First-principles data

DFT-r2SCAN gives ZrTiRu (P4/nmm) an average Bader charge of Zr of 0.86 e, an average Bader charge of Ti of 0.96 e and an average Bader charge of Ru of -1.74 e. DFT-r2SCAN gives orthorhombic Hf3Ru4Sn (Pmmm) an average volume per atom of 16.7 Å^3/atom. DFT-r2SCAN gives Y4NSe2S (P2/m) an average Bader charge of Y of 1.72 e, an average Bader charge of N of -2.12 e, an average Bader charge of Se of -1.51 e and an average Bader charge of S of -1.75 e. DFT-r2SCAN predicts that orthorhombic Y2Fe2In (Cmmm) has a dNN(Fe–Fe) of 2.40 Å, a closest Y–Fe contact distance of 2.93 Å and a closest Fe–In contact distance of 2.94 Å.